Computed values

Task: estimate the r²SCAN with half a core hole result for an O atom (neighbours Zn at 2.02 Å (which has 4 O), In at 2.11 Å (5 O), In at 2.12 Å (5 O), In at 2.27 Å (5 O); 2.54 Å from the defect) at an O vacancy (charge +2; the missing O was bonded to 3 In; nearest metals In at 2.1 Å, In at 2.2 Å, In at 2.2 Å, Zn at 3.0 Å and In at 3.2 Å) in amorphous-phase InGaZnO4 (remark: such values missed their lab check; a learned potential made the glass).
Answer: O K-edge onset energy relative to that of the same atom in the defect-free cell -0.61 eV and ΔE_centroid (O K-edge XAS, relative to the same atom without the defect) -0.45 eV